Computed values

Ni₇PtCoFe₃ (Pmmm, no. 47), +1% isotropic strain within the (001) plane by HSE12s -> total magnetic moment per atom 1.55 μ_B/atom
Al₂GaSc₃N₆ (Cm, no. 8) by PET-MAD-S 1.6+D3(BJ) (machine-learned potential) -> volume 12.0 Å^3/atom
Al₃InAsPSb₂ (I2₁2₁2₁, no. 24), using the InGa₃AsPSb₂ cell parameters by GW (G₀W₀@r²SCAN) -> calculated min. direct gap 1.868 eV
MoV₃C₄ (Imma, no. 74) by revTPSS (remark: doubtful: it includes the strain energy of another functional's geometry) -> E_f -0.42 eV atom⁻¹